Computed values

Task: estimate the r2SCAN result for Ca6Si3O11(OH)2 in P-1.
Answer: C45 3.2 GPa, C46 -3.0 GPa and C56 -0.4 GPa

Task: estimate the r2SCAN result for LaAuCd in P-62m.
Answer: C11 102 GPa, C12 55.2 GPa, C13 65.6 GPa, C33 86.7 GPa and C44 32.3 GPa

Task: estimate the r2SCAN result for silver hexafluorogermanate in P2_1/c, #14.
Answer: C46 -0.5 GPa

Q: What does r2SCAN give for BaIr8P4 in I4/m, #87?
A: The C11 is 341 GPa, the C12 is 176 GPa, the C13 is 174 GPa, the C33 is 288 GPa, the C44 is 110 GPa and the C66 is 85.8 GPa.

Q: What does r2SCAN give for HgZn3O4 in Pmn2_1, #31?
A: The C11 is 173 GPa, the C12 is 117 GPa, the C13 is 107 GPa, the C22 is 172 GPa, the C23 is 107 GPa and the C33 is 196 GPa.

Q: What does r2SCAN give for BaSrMg2Ge2 in P4mm?
A: The C11 is 88.2 GPa, the C12 is 11.8 GPa, the C13 is 24.7 GPa, the C33 is 55.8 GPa, the C44 is 25.9 GPa and the C66 is 37.3 GPa.

Q: What does r2SCAN give for Ti4VSi3 in I4/mcm, #140?
A: The C11 is 322 GPa, the C12 is 104 GPa, the C13 is 79.8 GPa, the C33 is 293 GPa, the C44 is 66.0 GPa and the C66 is 135 GPa.

Task: estimate the r2SCAN result for holmium(III) phosphate in I4_1/amd, #141.
Answer: C11 299 GPa, C12 32.7 GPa, C13 104 GPa, C33 393 GPa, C44 81.4 GPa and C66 19.9 GPa

Q: What does r2SCAN give for Mn2Pd5Pt2 in P-1, #2?
A: The C11 is 279 GPa, the C12 is 117 GPa, the C13 is 140 GPa, the C22 is 283 GPa, the C23 is 130 GPa and the C33 is 270 GPa.

Q: What does r2SCAN give for LaAl(PO4)2 in P-3?
A: The C11 is 145 GPa, the C12 is -1.9 GPa, the C13 is 61.6 GPa, the C33 is 202 GPa, the C44 is 75.7 GPa and the C14 is 11.7 GPa.

Q: What does r2SCAN give for Ca2CuAl2 in Immm?
A: The C11 is 119 GPa, the C12 is 28.3 GPa, the C13 is 14.0 GPa, the C22 is 91.2 GPa, the C23 is 21.2 GPa and the C33 is 105 GPa.

Task: estimate the r2SCAN result for 9R-barium ruthenium trioxide.
Answer: C11 194 GPa, C12 72.4 GPa, C13 65.9 GPa, C33 238 GPa, C44 35.0 GPa and C14 0.6 GPa

Q: What does r2SCAN give for Ta4GeC2 in Cmcm, #63?
A: The C44 is 71.1 GPa, the C55 is 160 GPa and the C66 is 188 GPa.

Q: What does r2SCAN+rVV10 give for Bi2AuF12 in P-1, #2?
A: The C11 is 31.9 GPa, the C12 is 11.1 GPa, the C13 is 16.1 GPa, the C22 is 42.4 GPa, the C23 is 17.4 GPa and the C33 is 39.8 GPa.

Q: What does r2SCAN give for Zr3Mn8Al in Cm, #8?
A: The C11 is 156 GPa, the C12 is 25.1 GPa, the C13 is 27.3 GPa, the C22 is 171 GPa, the C23 is 18.2 GPa and the C33 is 171 GPa.

Q: What does r2SCAN give for Ti2CrRh in P4/mmm?
A: The C11 is 254 GPa, the C12 is 137 GPa, the C13 is 110 GPa, the C33 is 289 GPa, the C44 is 69.9 GPa and the C66 is 110 GPa.